Cu(111) (clean surface), ordered monolayer of the carboxylic acid C19H38O2 (R-COOH → RCOO* + ½ H2, R = octadecyl), 5.21 molecules per nm², 2 per cell
functional: rev-vdW-DF2
remark: not checked against measurements
energy change per molecule on reaction of the gas with the uncoated surface (negative if energy is released): -2.08 eV
area-normalized reaction energy with respect to the uncoated substrate and the vapor (negative values favorable): -10.8 eV/nm²
bare-substrate work function: 5.07 eV

pristine α-Al2O3(0001), ordered monolayer of the thiol C11H24S (R-SH → RS* + H*, R = undecyl, H* on a surface anion), 2.56 molecules per nm², 1 per cell
functional: BEEF-vdW on rev-vdW-DF2 geometries
remark: not checked against measurements
energy change per molecule on reaction of the gas with the uncoated surface (negative if energy is released): -1.83 eV